PET-OMat-S (machine-learned potential) gives zincblende indium antimonide (F-43m, #216) a bulk modulus B_0 of 38 GPa. In the lab, it shows a bulk modulus of 46.6 GPa (293 K).

DFT-LDA predicts that a (010) slab of Zn2SrSi2 (Imm2, #44) (6.6 Å film) (remark: doubtful: it includes the strain energy of another functional's geometry) has an E_surf of 0.91 J/m^2.

PW91 gives SrCaSTe (R3m) (remark: doubtful: it includes the strain energy of another functional's geometry) a formation energy from the elements of -2.04 eV atom⁻¹.

DFT-LDA predicts that a (001) slab of orthorhombic molybdenum monoboride (9.2 Å film) has a density of states within about 0.2 eV of the Fermi energy of 0.640 states/eV per atom.